Computed values

Calculations on intermetallic CoSnPb (Ima2) with PET-OMat-S (machine-learned potential) yield a formation energy of 0.15 eV per atom.
With r2SCAN meta-GGA, we obtain for InGa5ScSb7 (R3m) a volume of 30.7 Å³ per atom.
Calculations on scandium carbide (Sc5C) (R-3m) with PET-OMAD-S (machine-learned potential) yield a lowest optical phonon at the zone centre (negative if imaginary) of 49.55 cm⁻¹.
Calculations on Ti2FeIr2PdAl2 (P-4m2) ((001)-plane biaxial strain: -2%) with HSE12s (remark: doubtful) yield an energy relative to the unstrained cell of 6.753 meV/atom and a mean in-plane stress, positive in tension of -3.650 GPa.